{"compound": "Ga7AlP8", "space_group": "F-43m", "system": "point defect Mg_Al, growth conditions most conducive to defect formation", "method": "r2SCAN with HSE06 band edges", "defect formation energy ΔHD,q (q = 0, EF = EV) [eV]": 1.54, "defect formation energy ΔHD,q (q = -1, EF = EV) [eV]": 1.61}
{"compound": "AuIn2", "space_group": "P21/m", "system": "(100) surface, ending in In over In and Au", "method": "r2SCAN", "outward relaxation of surface In atoms relative to the slab center [Å]": 0.05}
{"compound": "LaRhIrGe2", "space_group": "P4/nmm", "system": "(101) surface, ending in half a plane of La over RhGe", "method": "r2SCAN", "E_surf [J/m^2]": 1.39}
{"compound": "B1 RbF(110)", "system": "terminated by a half layer of RbF, with RbF beneath", "method": "r2SCAN", "energy of filled surface states above the top of the valence band [eV]": 0.31, "mean of the two principal surface stresses (tension positive) [N/m]": 0.2}
{"compound": "HgBeSe2", "space_group": "I-42d", "system": "Se on Hg's site", "method": "r2SCAN with HSE06 band edges", "remark": "further charges may be stable", "number of singly occupied orbitals in the +2 charge state": 0.00, "number of singly occupied orbitals in the +1 charge state": 1, "number of singly occupied orbitals in the 0 charge state": 0.00, "number of singly occupied orbitals in the -2 charge state": 0.00}
{"compound": "Cu2CdGeSe2S2", "space_group": "C2", "system": "point defect V_Cu, growth conditions most conducive to defect formation", "method": "r2SCAN with HSE06 band edges", "defect formation energy E^f for a mid-gap Fermi level [eV]": 0.33}
{"compound": "SrAl", "space_group": "P63/mmc", "method": "r2SCAN+rVV10", "ΔEf [eV per atom]": -0.23}
{"compound": "Mn2SnS4", "space_group": "Cmmm", "system": "(010) surface, ending in Mn2S2 over SnS2, from the bulk band edges", "method": "r2SCAN", "ionization energy [eV]": 5.48}
{"compound": "Al3TiN4", "space_group": "Pm-3m", "system": "barium dissolved at low concentration", "method": "r2SCAN", "remark": "it replaces Al", "heat of solution ΔH_sol at the solubility limit [eV]": 6.45, "ΔV on adding the solute [Å³ per solute atom]": 23.2}
{"compound": "In4Sb3As(100)", "space_group": "P-43m", "system": "terminated by a half layer of Sb, with 2 In beneath", "method": "r2SCAN+rVV10", "outward relaxation of surface Sb atoms relative to the slab center [Å]": 0.08}
{"compound": "2H-SiC", "system": "point defect V_C", "method": "DD-RSH-CAM", "remark": "further charges may be stable", "ZPL energy for hole capture by the +1 charge state [eV]": 1.77, "lattice relaxation energy for hole capture by the +1 charge state [eV]": 0.41, "⟨ħω⟩ (h⁺ capture, initial q = +1) [meV]": 73, "lower bound to the Huang-Rhys S factor for hole capture at a centre in charge state +1": 5.5, "classical energy barrier for hole capture by multiphonon emission at charge +1 [eV]": 1.15, "vertical emission energy for radiative hole capture by the +1 state [eV]": 1.37}
{"compound": "Ba3Te4O11(001)", "space_group": "P-1", "system": "terminated by O (out of BaO3), with Te, BaO2 (out of BaO3) and O beneath", "method": "r2SCAN", "mean of the two principal surface stresses (tension positive) [N/m]": 0.2}
{"compound": "Sr2MgH6", "space_group": "P-3m1", "system": "point defect Na_Sr", "method": "DD-RSH-CAM", "ε(1+/1-) − Ev [eV]": 1.83, "Ec − ε(1+/1-) [eV]": 2.73}
{"compound": "Ce3TiSb5", "space_group": "P63/mcm", "system": "(10-11) surface, ending in Ce over Sb", "method": "r2SCAN+rVV10", "E_vac − EF [eV]": 3.62}
{"compound": "CaAl4O7", "space_group": "C2/c", "system": "point defect Li_Ca, growth conditions most conducive to defect formation", "method": "r2SCAN with HSE06 band edges", "defect formation energy E^f for a mid-gap Fermi level [eV]": 1.44}
{"compound": "C36 HfZn2(0001)", "system": "Hf-terminated, with Zn beneath", "method": "r2SCAN", "E_vac − EF [eV]": 3.66}
{"compound": "HfO2", "space_group": "Pca21", "system": "Al on Hf's site next to La on Hf's site", "method": "HSE06", "remark": "the host may rearrange around Al_Hf–La_Hf(+1); the host may rearrange around La_Hf(+1)", "complex binding energy (isolated defects minus complex) for (Al_Hf–La_Hf)^1+ formed from Al_Hf^0 + La_Hf^1+ [eV]": 1.44}
{"compound": "LaCoxRu1−xSi (x = 0.5)", "space_group": "P4/nmm", "system": "random substitutional alloy", "method": "r2SCAN+rVV10", "average nearest-neighbor distance d(Co–Si) [Å]": 2.34, "average nearest-neighbor distance d(Ru–Si) [Å]": 2.39}
{"compound": "Mn7Pd9", "space_group": "I4/mmm", "system": "(101) surface, ending in 2 Mn over 2 Pd and, on the other side, ending in MnPd3 over 2 Mn", "method": "r2SCAN", "mean E_surf [J/m^2]": 1.82, "mean tensile surface stress averaged over in-plane directions [N/m]": 0.9}
{"compound": "CsCdP3O9", "space_group": "Pnma", "system": "point defect V_Cd", "method": "r2SCAN with HSE06 band edges", "remark": "further charges may be stable", "ZPL position for electron capture by a center of charge -1 [eV]": 3.64, "relaxation energy for electron capture in charge state -1 [eV]": 1.45, "average vibrational quantum for electron capture by a centre of charge -1 [meV]": 100, "classical barrier for electron capture by multiphonon emission at a center of charge -1 [eV]": 0.82, "emission peak energy for radiative electron capture in charge state -1 [eV]": 2.19, "free-to-bound emission linewidth at 300 K (electron capture in charge state -1) [eV]": 0.92}
{"compound": "BaIrP", "space_group": "P213", "method": "r2SCAN", "dNN(Ir–P) [Å]": 2.33, "dNN(Ba–Ir) [Å]": 3.07}
{"compound": "Ba4PtTi2O10", "space_group": "Cmce", "system": "point defect Al_Ti", "method": "r2SCAN with HSE06 band edges", "number of singly occupied orbitals in the +1 charge state": 0.00, "number of singly occupied orbitals in the 0 charge state": 1, "number of singly occupied orbitals in the -1 charge state": 0.00}
{"compound": "U2Co2Al(110)", "space_group": "P4/mbm", "system": "Co-terminated, with U2Co2 beneath", "method": "r2SCAN", "E_vac − EF [eV]": 4.18}
{"compound": "Sc3GaN", "space_group": "Pm-3m", "system": "copper dissolved at low concentration", "method": "r2SCAN", "remark": "it replaces Ga", "heat of solution ΔH_sol at the solubility limit [eV]": -0.05, "ΔV on adding the solute [Å³ per solute atom]": -0.5}